Simulation summary

When an In atom (bonded to 5 O; 3.90 Å from the defect) at an O vacancy holding two H (charge +2; as one H on metal and a hydroxyl; the missing O was bonded to 2 In, 1 Ga and 1 Zn; nearest metals Zn at 2.0 Å, Ga at 2.1 Å, In at 2.6 Å, In at 2.7 Å and Ga at 3.3 Å) in underdense amorphous InGaZnO4 of density 4.75 g/cm³ is calculated with HSE06 on r²SCAN geometries (remark: such values missed their lab check, which had only other elements; a learned potential made the glass; the sign means little, as η is near 1), the ¹¹⁵In C_Q is -189 MHz.